a free-standing (010) film of 6 cation layers cut from polar orthorhombic (Pca21) Hf0.5Zr0.5O2, polar axis c, Hf and Zr in alternate planes, 2×1 cell, bare, doped with 1 Ge for Hf per 53 Å² cell, dopants in the second cation layer by one-shot HSE06 on r²SCAN+rVV10 orbitals and geometries (remark: the same calculation in r2SCAN+rVV10 missed its lab check) → E(Ge at site) − E(Ge at mid-film), negative if favorable -0.560 eV per Ge